r2SCAN on HSE06 geometries run on GaN, Ge(N), charge +1, spin 1, about C3v symmetry, nucleus: Ga with 4 N at 1.96 Å, 3.31 Å from the atom with the most spin finished: CQ(⁶⁹Ga) = 1.06 MHz, Voronoi spin population of the atom = -0.003 electrons
PBEsol on HSE06 geometries run on beta-Ga2O3 [C2/m, monoclinic], Co(Ga), charge -1, spin 3/2, on the Ga site with 6 O at a mean 2.00 Å, about Cs symmetry, nucleus: Ga with 4 O at 1.84 Å, 3.44 Å from the atom with the most spin, mean of 2 alike finished: CQ(⁶⁹Ga) = -15.2 MHz, Voronoi spin population of the atom = 0.003 electrons